At the DFT (r2SCAN) level, Co1 Ni12 Sb3 (P4/mmm) shows a worst-axis resistivity scaling figure of merit ρ0 × λ of 24.7 ×10⁻¹⁶ Ω m² and a transport spin polarisation of 41 %.

At the DFT (r2SCAN) level, Ba3In8Ga3 (C2/m) shows a worst-axis resistivity scaling figure of merit ρ0 × λ of 23.7 ×10⁻¹⁶ Ω m².